First-principles data

* ytterbium palladium hydride (YbPdH3) (Pm-3m, cubic): r2SCAN interband ε2 (3 eV) 5.3, interband ε2 (5 eV) 3.8
* strontium zinc gallium germanide (SrZn2GaGe) (Imm2, orthorhombic): r2SCAN interband ε2 (3 eV) 18, interband ε2 (5 eV) 6.1